DFT results

formula; method; remark; result
Ir(001) on RuB2(110) (ruthenium diboride structure); r²SCAN+rVV10; -; "interface separation energy 5.14 J m⁻²; work of adhesion (limited to the metal's work of cohesion) 5.14 J m⁻²; wetting angle 63 deg; interface spacing 1.78 Å"
Na (110)/bixbyite-structured Sc2O3 (110) interface; r²SCAN+rVV10; this method failed a lab check: a work of adhesion's change between two substrates; "interface separation energy 0.66 J m⁻²; work of adhesion (limited to the metal's work of cohesion) 0.53 J m⁻²; wetting angle 0 deg"
W (110)/fluorite-structured PbF2 (111) interface; r²SCAN+rVV10; this method failed a lab check: a work of adhesion's change between two substrates; "interface separation energy 1.07 J m⁻²; work of adhesion (limited to the metal's work of cohesion) 1.07 J m⁻²; wetting angle 137 deg"
rhombohedral MgTiO3 (0001) on tetragonal MnO2 (101); r²SCAN+rVV10; -; "work of separation per unit area 0.91 J m⁻²; minimum interfacial distance 2.03 Å; interface dipole Δ 0.03 eV"
cubic LaAlO3 (110) on cubic Cs2GeF6 (110); r²SCAN+rVV10; -; "work of separation per unit area 0.46 J m⁻²; minimum interfacial distance 1.98 Å; interface dipole Δ 1.79 eV"
tetragonal SrMoO4 (112) on SiO2 (110) [I-42d]; r²SCAN+rVV10; -; "work of separation per unit area 1.11 J m⁻²; minimum interfacial distance 1.63 Å; interface dipole Δ -0.53 eV"
Pnma BiF3(100) on I4/mmm BaO2(110); r²SCAN+rVV10; -; "work of separation per unit area 0.72 J m⁻²; minimum interfacial distance 2.25 Å; interface dipole Δ 2.16 eV"
cubic RuAl (110) on orthorhombic Sc2S3 (001); r²SCAN+rVV10; this method failed a lab check: work of separation; work of separation per unit area 1.73 J m⁻²
monoclinic Cu2SnS3 (010) on cubic AlSb (110); r²SCAN+rVV10; -; "work of separation per unit area 0.99 J m⁻²; minimum interfacial distance 2.24 Å; interface dipole Δ 0.74 eV"
cubic NiAl (110) on monoclinic MoO2 (10-1); r²SCAN+rVV10; -; "work of separation per unit area 1.89 J m⁻²; minimum interfacial distance 1.77 Å; Φ(film) − Φ(substrate) 0.12 eV"
orthorhombic perovskite SrRuO3 (100) on CsCl-type ThTe (110); r²SCAN+rVV10; -; "work of separation per unit area 3.72 J m⁻²; minimum interfacial distance 2.19 Å; Φ(film) − Φ(substrate) 2.37 eV"
Au (001)/BaO-terminated cubic perovskite-structured BaTiO3 (001) interface; r²SCAN+rVV10; this method failed a lab check: a work of adhesion's change between two substrates; "interface separation energy 0.70 J m⁻²; work of adhesion (limited to the metal's work of cohesion) 0.70 J m⁻²; wetting angle 120 deg"
rhombohedral Bi2Te3 (0001) on orthorhombic La2TiO5 (001); r²SCAN+rVV10; -; "work of separation per unit area 0.32 J m⁻²; minimum interfacial distance 3.29 Å; interface dipole Δ 0.36 eV"
orthorhombic PtF4 (100) on rhombohedral SnSb2Te4 (0001); r²SCAN+rVV10; -; "work of separation per unit area 0.73 J m⁻²; minimum interfacial distance 2.61 Å; interface dipole Δ 4.59 eV"
tetragonal AlInP2 (112) [zincblende (110)] on tetragonal ZnSiAs2 (110), lattice match 3; r²SCAN+rVV10; -; "work of separation per unit interface area 1.87 J m⁻²; minimum distance across the interface 2.27 Å; interface dipole Δ -0.16 eV"
hexagonal TiB2 (10-11) on rhombohedral CdCN2 (01-12); r²SCAN+rVV10; this method failed a lab check: work of separation; work of separation per unit area 1.52 J m⁻²